First-principles data

rev-vdW-DF2 predicts that Re on Mo's site beside O on Se's site in free-standing monolayer 2H-MoSe2 (remark: not checked against measurements) has a formation energy when neutral (from hcp Re, O2 gas, bcc Mo and solid Se) of 0.30 eV.